Simulation summary

InP (dopant: Cd, dopant density: 1.1×10¹⁵/cm³, applied strain: +0.6%) by effective-mass theory with HSE06 parameters and dopant level → binding energy 39.5 meV
cubic FeHfSb [#216], pair: Fe Hf by a learned potential → cost of the cheapest exchange of two atoms by a learned potential 4.81 eV
hexagonal AcLa$_2$ [#191] by DFT-PBE → formation energy 0.02 eV/atom
tetragonal F$_4$LiO$_2$Re [#113] by r2SCAN+rVV10 → formation energy -2.45 eV/atom
tetragonal N$_3$Ta$_2$ [#115] by DFT (LDA) → formation energy -1.45 eV/atom
AlHF2 [Cc] by r2SCAN+rVV10 → hole self-trapping energy 1.35 eV, depth of the self-trapped hole's level 4.25 eV
cubic CaPd$_2$Sc [#225] by DFT-PBE → formation energy -0.72 eV/atom
monoclinic BaIrPaRh [#11] by DFT (r2SCAN) → calculated band gap 0.00 eV
rhombohedral Si$_{37}$Sn [#146] by DFT (r2SCAN) → density 2.47 g/cm³, energy above competing phases 15 meV/atom, cohesive energy 4.62 eV/atom
GaN doped to 10^15.6 cm⁻³ with magnesium and grown at 750 °C in 10^0 bar of hydrogen with the anion chemical potential a fraction 1 of the way from the anion-poor to the anion-rich limit by our DFT code (r2SCAN) (remark: hydrogen from H2 or its compound with the anion, whichever gives it the lower chemical potential) → Fermi level at 300 K 0.268 eV
cubic O$_4$SnW by hybrid DFT (HSE06) → calculated least direct gap 4.74 eV; vs experimental value: band gap 2.6 eV (β, cubic)
(001) tetragonal BaLiPt surface [#129] by r2SCAN+rVV10 → work function 2.35 eV
CsCl-type LuPd by DFT-PBE → net magnetic moment 0.00 μB/atom
InP with 1.2×10¹⁵ cm⁻³ Si at +0.52% strain by VASP (PBEsol) (remark: the next with an even envelope) → splitting to the next level 22.4 meV
rhombohedral F$_6$SiSr [#148] by DFT (r2SCAN) → volume 13.7 Å³/atom
trigonal GaPb$_2$Pt$_2$ [#164], compare: mixture by BEEF-vdW against the same mixture → energy in BEEF-vdW above the mixture of its competing phases 51 meV per atom
La2Rh2InSnGe2 [Immm] by DFT (r2SCAN) → density 7.93 g/cm³, energy above competing phases 48 meV/atom, cohesive energy 4.85 eV/atom, states at Fermi level 0.49 per eV per atom
tetragonal AcMo$_2$O$_8$Rb [#82] by DFT (r2SCAN) → formation energy -2.65 eV/atom
Ag3VS4 [Pmn21] by DD-r2SCANH with spin-orbit coupling → calculated band gap 1.32 eV
rhombohedral HNi$_6$Th$_3$ [#155] by DFT (r2SCAN) → calculated band gap 0.00 eV
(110) monoclinic HfLi$_2$O$_3$ surface [#15] by DFT (r2SCAN) → surface energy 1.04 J/m2
orthorhombic HfLa$_2$Se$_5$ [#62] by DFT (r2SCAN) → density 7.06 g/cm³, energy above competing phases -4 meV/atom, cohesive energy 5.41 eV/atom
NaBH3 [C2/c] by DFT (r2SCAN) → volume 9.5 Å³/atom
1.15 µm, 1×10¹⁵ cm⁻³ doped AlGaAsP layer by VASP (mBJ) → breakdown voltage 62.2 V, electrons' ionisation threshold 3.33 eV, electrons' drift velocity at breakdown 0.588 10⁷ cm/s
Cs2ThCl6 [Fm-3m] by r2SCAN+rVV10 → density 3.94 g/cm³, energy above competing phases 17 meV/atom, cohesive energy 4.29 eV/atom
orthorhombic BLaSe$_3$ [#33] by r2SCAN+rVV10 → density 5.38 g/cm³, energy above competing phases 6 meV/atom, cohesive energy 5.00 eV/atom
H|Si1Ge1|CH3 at −1% strain with 5×10¹² holes per cm² by DFT (r2SCAN) → Stark shift of the gap -66 meV
rhombohedral HfLi$_2$O$_6$Te [#146] by DFT (r2SCAN) → net magnetic moment 0.00 μB/atom
Cu on Pd(100) at −2% strain, at 405 K and 0.02 ML/s by PBE hop and exchange barriers with kinetic Monte Carlo → atoms swapped into the seed 0.1 %
+1%-strained GaAs with one Ga atom knocked off its site by our DFT code (PBE, frozen lattice) → displacement threshold 7.45 eV, least electron energy that displaces 198 keV, energy of the Frenkel pair 6.18 eV, barrier against return 1.27 eV
tetragonal NdNi2Si2 [I4/mmm] by DFT (r2SCAN) → formation energy -0.82 eV/atom
cubic ordered Cu$_3$Ga$_{0.5}$Al$_{0.5}$ [#225] by DFT (r2SCAN) → density 8.21 g/cm³, energy above competing phases 14 meV/atom, cohesive energy 3.86 eV/atom, states at Fermi level 0.29 per eV per atom